DFT results

LAK on r2SCAN geometries predicts that a Ga atom (bonded to 4 O; 3.44 Å from the defect) at an O vacancy (charge 0; the missing O was bonded to 3 In and 1 Ga; nearest metals In at 1.5 Å, Ga at 1.8 Å, In at 2.6 Å, In at 2.7 Å and Ga at 3.2 Å) in underdense amorphous InGaZnO4 of density 5.53 g/cm³ (remark: such values missed their lab check; a learned potential made the glass; includes a lasting rearrangement of the glass) has a ⁷¹Ga C_Q of -15.2 MHz.